Formula & Symmetry & experimental value & Functional & Remark & Result \\
\hline
CuSc$_5$O$_8$ & F$\bar{4}$3m & - & HSE & - & theoretical E$_g$ (direct) 2.99 eV; crystallographic density D$_x$ 4.02 g/cm³; signed distance to the hull of all other phases (positive above) 120 meV atom⁻¹ \\
Mg(OH)Br & P3m1 & - & r²SCAN & - & B$_0$ 42 GPa \\
Y2HgMn4Te4O24 & P1 & - & r2SCAN+U & - & V/N 12.4 A^3/atom \\
Cs$_{15}$AgPd$_8$I$_{16}$Cl$_{32}$ & Cm & - & HSEsol & - & V/N 32.7 A^3/atom \\
Ba$_2$Pt$_3$O$_8$ & R$\bar{3}$m & - & HSE & - & theoretical E$_g$ (direct) 2.11 eV \\
α-TeO$_2$ & P4$_1$2$_1$2 & formation enthalpy = -1.12 eV/atom (298 K) & HSE & - & formation enthalpy -0.93 eV per atom \\
tephroite (Mn$_2$SiO$_4$) & - & formation enthalpy = -1730.5 kJ/mol (298 K) & r2SCAN+U & - & formation enthalpy -2.53 eV per atom \\
KSnSiP$_2$ & C2/m & - & r2SCAN+rVV10, with faces that a learned potential relaxed and DFT didn't & - & energy of formation of a 5 nm nanocrystal based on surface slabs optimised with an ML potential instead of DFT -0.279 eV per atom \\
Zn$_5$SbO$_7$F & Pmn2$_1$ & - & r2SCAN+U, scaled to measurement & - & Mn²⁺ luminescence energy from r2SCAN+U 2.53 eV \\
NiIrSi & F$\bar{4}$3m & - & r²SCAN & −0.71 eV on another face & E$_{ads}$(H) − E$_{ads}$(O) (r2SCAN) -1.01 eV \\
BaNi$_3$Co$_2$O$_{10}$ & C2/m & - & r2SCAN+U+rVV10 & - & net magnetic moment μ 0.00 Bohr magnetons per atom \\
Zr$_3$NbMoMnGe$_3$ & P2$_1$2$_1$2$_1$ & - & r²SCAN & - & mean energy for a set of vacant lattice sites 2.53 eV \\